Compound  Symmetry  Case  Theory  Electronic density of states near the Fermi level (within about 0.2 eV) [states/eV per atom]
Ti2Au3In3  #38  in the Hf2Au3In3 lattice  PBEsol  0.690